Simulation summary

Compound	Space group	Case	Method	Remark	Result
CoCu2Ag2	P3m1	at 16 GPa	r²SCAN	without LO-TO splitting	maximum zone-center phonon frequency (no LO-TO splitting) 290 1/cm
Al2ZnW	I-4m2, #119	under biaxial strain of +2% in the (001) plane, other dimensions fixed	PET-OMat-S (machine-learned potential)	-	frequency of the lowest Γ-point optical mode (negative values denote imaginary frequencies) 127.2 1/cm